Calculated properties

We ran DD-r2SCANH with spin-orbit coupling on InSiTe₃ (P3̄1m, #162) and found that its lowest direct band-to-band transition energy minus band gap in DD-r2SCANH is 0.37 eV.
When CuHfGeAs (P4/nmm, #129) is calculated with r2SCAN, the calculated band gap is 0.00 eV.
We ran r2SCAN on Zn₂Au₃Y (P6₃/mmc, #194) and found that its total magnetic moment per atom is 0.00 Bohr magnetons per atom.
We ran B3LYP on PtCu₇P₈N₁₆ (I4̄, #82) and found that its total magnetic moment per atom is 0.00 Bohr magnetons per atom.
We ran r2SCAN on Al₅Ni₂Ho (Immm, #71) and found that its cell volume per atom is 16.0 Å^3/atom.
When La12Bi3TaO28 (C2/m) is calculated with r2SCANh, the formation energy is -3.12 eV/atom.
When Al₃Ta₅C (P6₃/mcm, #193) (compare: mixture) is calculated with PBEsol against the same mixture relaxed again, the PBEsol decomposition energy ΔE_decomp (compound minus competing-phase mixture) is 41 meV atom⁻¹.
When an interstitial S atom (Sᵢ) in Ga₃ZnCa₂ (Cm, #8) is calculated with r2SCAN, the S binding energy (one added atom) is 0.78 eV, the V(host + one S atom) − V(host) is 24.4 Å³ and the change in total magnetic moment of the cell on adding one S atom is 0.00 μB.
When Ruddlesden-Popper barium orthostannate (I4/mmm, #139) is calculated with r2SCAN, the ρ is 6.59 g/cm3, the energy above the convex hull of competing phases is -31 meV atom⁻¹ and the atomisation energy per atom is 5.26 eV/atom. Experiment gives Ba2SnO4 (I4/mmm) a density of 6.4 g/cm³ (nanostructure, experimental, nanocrystalline powder, hydrostatic in toluene).
We ran r2SCAN+rVV10 on Ag2PbHgTeSe3 (Cm) and found that its calculated band gap is 0.00 eV.
We ran r2SCAN on the (201) surface of Er4CuS3 (Cmmm) and found that its surface formation energy is 0.83 J/m2.
We ran r2SCAN+rVV10 on Pr4SbTe3 (I4/mmm) and found that its ρ is 6.78 g/cm3, its energy above the convex hull of competing phases is 0 meV atom⁻¹ and its electronic DOS g(EF) is 0.48 per eV per atom.
We ran r2SCAN on Al48Ge11O94(CO2) (C2/m) and found that its total magnetic moment per atom is 0.00 Bohr magnetons per atom.
When a neutral S vacancy in NaNbS2 (P63/mmc) is calculated with r2SCAN, the total magnetic moment change ΔM upon vacancy formation is 0.00 μB.
When the (101̄0) surface plane of cinnabar-type mercury selenide is calculated with r2SCAN, the ionization potential (IP) is 5.77 eV. Measurements on HgSe (F-43m) find an ionisation energy of 5.8 eV (photoelectric threshold).
When the (112̄0) surface plane of Al₂Rh₃Nb (P3̄m1, #164) is calculated with the study of adsorption in HSE06+D4 (starting from r2SCAN's structures), the E_ads(S) from HSE06+D4 is -2.659 eV.